DFT results

C54-Si2Ti, lutetium-for-titanium substitution, substitution level 1/12 / r²SCAN+SOC / density of states within about 0.4 eV of the Fermi level: 0.366 states/eV per atom
orthorhombic Al5CoCu2Ru(010) slab (#44), 18.5 Å thick layer / r²SCAN / calculated band gap: 0.00 eV
monoclinic Al4GaP4Sb (#5) / r²SCAN+D3(BJ) / mean electron mass: 0.36 electron masses
tetragonal ordered Sr0.5Ca0.5S2 (#125) / GGA-PBEsol / volume: 21.6 Å³ per atom
Co4PtNi2 (Cm) / r²SCAN / net moment: 1.30 μB per atom
tetragonal Ni2PdTi2(100) slab (#127), 6.7 Å thick layer / r²SCAN / work function: 3.93 eV
Zn3SSe2 (Cm), Te substituting for Se (site 1 of 4), 1 in 12 / HSE / substitution energy: 0.79 eV
cubic F6Fr2LuRb(110) slab (#225), 13.6 Å thick layer / HSE / surface energy: 0.23 J/m²
orthorhombic CaCu2In(001) slab (#51), 7.2 Å thick layer / r²SCAN / mean distance to the nearest neighbour: 2.648 Å / distance between the film's outermost nuclei: 4.829 Å / shortest distance between two atoms: 2.495 Å
NbRu2Zn (Immm) / HSE / calculated band gap: 0.00 eV
monoclinic Nb2Ru7Ta2Ti3 (#6), neutral tantalum vacancy (site 1 of 2), 28 atoms per supercell / r²SCAN+D3(BJ)-ATM / density of states within about 0.4 eV of the Fermi level: 0.586 states/eV per atom
orthorhombic ordered Sn0.625Ge0.375O (#25), sheet, number of layers: 1 / rev-vdW-DF2 / ionization potential: 4.94 eV
tetragonal I4MoO (#87) / DFT-LDA / density of states within about 0.4 eV of the Fermi level: 0.504 states/eV per atom
tetragonal Cu4KS3 (#123) / r²SCAN-L / density of states within about 0.4 eV of the Fermi level: 0.517 states/eV per atom
orthorhombic Mo2NbS8Ta (#25), neutral molybdenum vacancy (site 1 of 2), 24 atoms per supercell / OFR2 / density of states within about 0.4 eV of the Fermi level: 0.705 states/eV per atom
Mn2FeGaC (P4/mmm), neutral Fe vacancy, 30-atom cell / HSE / density of states within about 0.4 eV of the Fermi level: 0.262 states/eV per atom / spin polarisation near the Fermi level: 1.45 % / net spin moment of the cell: 52.44 μB / largest spin moment on one atom: 3.488 μB
orthorhombic AgInSSe (#24), aluminum-for-indium substitution, substitution level 1/8 / HSE / calculated widest gap near the Fermi level: 1.414 eV / calculated gap between filled and empty levels: 1.414 eV
rhombohedral Ga5N3P2 (#160) / DFT-LDA / density of states within about 0.4 eV of the Fermi level: 0.055 states/eV per atom
Y2O3, (001) film, about 13 Å thick, with Gd for the outermost Y / v2-sregTM / largest spin moment on one atom: 6.779 μB
monoclinic Al4C4RhTi7 (#12), closely spaced impurity pair / MS-PBEl (remark: doubtful: it includes the strain energy of another functional's geometry) / interaction energy of the pair (negative for attraction): -0.714 eV
GaO, (110) film, about 9 Å thick / DFT-LDA (remark: doubtful: a missing or small moment may come from starting with too little spin, or none) / calculated band gap: 0.00 eV
monoclinic Al2Sc3Zn4(110) slab (#12), 7.7 Å thick layer / TM / work function: 4.11 eV
monoclinic S4Tl4Zr (#12), cesium-for-thallium substitution (4-fold site), substitution level 1/12 / r²SCAN+rVV10 / substitution energy: -1.39 eV
hexagonal AuN2SiTi4 (#187), indium-for-silicon substitution, substitution level 1/4 / r²SCAN-L / density of states within about 0.4 eV of the Fermi level: 0.501 states/eV per atom